DFT results

Task: estimate the RPBE on r2SCAN geometries result for Ta on Cu's site in amorphous Cu50Ta50 (mean over sites) (remark: the same calculation in r2SCAN missed its lab check; a learned potential made the glass; only 1 site gave a value; sites were chosen for an easy hop of the host's atom).
Answer: activation energy offset from copper self-diffusion by vacancy hopping (migration energy difference minus vacancy binding energy) -0.22 eV

Q: What does RPBE on r2SCAN geometries give for Ti_Cu in a-Cu<sub>50</sub>Ta<sub>50</sub> (mean over sites) (remark: the same calculation in r2SCAN missed its lab check; a learned potential made the glass; only 1 site gave a value; sites were chosen for an easy hop of the host's atom)?
A: The activation energy offset from copper self-diffusion by vacancy hopping (migration energy difference minus vacancy binding energy) is -0.31 eV.